Calculated properties

Calculations on W4B3C3 (C2/m) (2 + 2 superlattice) with DFT (r2SCAN) yield a mean nearest-neighbour (NN) distance of boron for a coordination number of 2 of 1.849 angstrom and a mean nearest-neighbour (NN) distance of carbon for a coordination number of 2 of 1.802 angstrom.